Calculated properties

A Zn atom (neighbours O at 1.90, 1.95 and 2.06 Å; H at 1.64 Å; nearest metal Zn at 2.82 Å; 1.64 Å from the defect) at an O vacancy holding one H (charge 0; as H on metal; the missing O was bonded to 1 Ga and 2 Zn; nearest metals Ga at 1.8 Å, Zn at 1.9 Å, Zn at 2.1 Å, Zn at 2.8 Å and Zn at 3.8 Å) in low-density non-crystalline InGaZnO₄ (mass density 5.24 g/cm³) was studied in r2SCAN (remark: not checked against measurements; a learned potential made the glass; it may ionize in a larger cell; the isotropic part lacks core polarization; this form is never the stable one in HSE06), where its isotropic part of the ⁶⁷Zn hyperfine interaction equals 38.6 MHz, its smallest-magnitude ⁶⁷Zn A-tensor principal component equals 34.8 MHz, its principal value of A(⁶⁷Zn) with the second-largest magnitude equals 36.4 MHz and its principal value of A(⁶⁷Zn) with the largest magnitude equals 44.5 MHz.
Within LAK on r2SCAN geometries, a Zn atom (neighbours O at 1.87, 1.96 and 1.98 Å; nearest metal Zn at 2.86 Å; 1.7 Å from the defect) with the most spin in its sphere at an O vacancy (charge +1; the missing O was bonded to 1 Ga and 3 Zn; nearest metals Zn at 1.7 Å, Zn at 1.9 Å, Zn at 2.2 Å, Zn at 2.9 Å and Ga at 2.9 Å) in amorphous oxide with a metal composition of In:Ga:Zn = 1:3:6 (remark: not checked against measurements; a learned potential made the glass; the isotropic part lacks core polarization; this form is never the stable one in HSE06) is found to have an isotropic part of the ⁶⁷Zn hyperfine interaction of 162 MHz, a smallest-magnitude ⁶⁷Zn A-tensor principal component of 152 MHz, a principal value of A(⁶⁷Zn) with the second-largest magnitude of 155 MHz and a principal value of A(⁶⁷Zn) with the largest magnitude of 180 MHz.
Within LAK on r2SCAN geometries, a Zn atom (neighbours O at 1.92, 1.96, 1.99 and 2.10 Å; nearest metal Zn at 2.79 Å; 4.49 Å from the defect) at an O vacancy (charge +1; the missing O was bonded to 1 Ga and 3 Zn; nearest metals Ga at 1.5 Å, Zn at 1.9 Å, Zn at 2.2 Å, Zn at 2.3 Å and Zn at 3.4 Å) in amorphous GaZnO_x (Ga/Zn = 1/5) (remark: not checked against measurements; a learned potential made the glass; the isotropic part lacks core polarization; this form is never the stable one in HSE06) is found to have an isotropic part of the ⁶⁷Zn hyperfine interaction of 8.1 MHz, a smallest-magnitude ⁶⁷Zn A-tensor principal component of 6.9 MHz, a principal value of A(⁶⁷Zn) with the second-largest magnitude of 7.3 MHz and a principal value of A(⁶⁷Zn) with the largest magnitude of 10.2 MHz.
Within HSE06 on r2SCAN geometries, a Zn atom (neighbours O at 1.90, 1.97, 2.01 and 2.07 Å; nearest metal Ga at 2.74 Å; 2.32 Å from the defect) at interstitial H (charge 0; as H on metal; nearest metals Zn at 1.8 Å, Zn at 2.3 Å, Zn at 2.4 Å, Ga at 2.7 Å and Ga at 2.8 Å) in amorphous GaZnO_x (Ga/Zn = 1/2) (remark: a learned potential made the glass; the structure isn't a minimum in HSE06; the isotropic part lacks core polarization; this form is never the stable one in HSE06) is found to have an isotropic part of the ⁶⁷Zn hyperfine interaction of -12.3 MHz, a smallest-magnitude ⁶⁷Zn A-tensor principal component of -10.5 MHz, a principal value of A(⁶⁷Zn) with the second-largest magnitude of -12.7 MHz and a principal value of A(⁶⁷Zn) with the largest magnitude of -13.8 MHz.
A Zn atom (neighbours O at 1.91, 2.00, 2.06 and 2.09 Å; nearest metal Zn at 2.66 Å; 4.35 Å from the defect) at an O vacancy (charge +1; the missing O was bonded to 2 Ga and 2 Zn; nearest metals Ga at 1.7 Å, Zn at 2.0 Å, Ga at 2.5 Å, Zn at 2.7 Å and Zn at 2.9 Å) in amorphous GaZnO_x (Ga/Zn = 1/1) was studied in LAK on r2SCAN geometries (remark: not checked against measurements; a learned potential made the glass; the isotropic part lacks core polarization; this form is never the stable one in HSE06), where its isotropic part of the ⁶⁷Zn hyperfine interaction equals 8.8 MHz, its smallest-magnitude ⁶⁷Zn A-tensor principal component equals 8.5 MHz, its principal value of A(⁶⁷Zn) with the second-largest magnitude equals 8.5 MHz and its principal value of A(⁶⁷Zn) with the largest magnitude equals 9.4 MHz.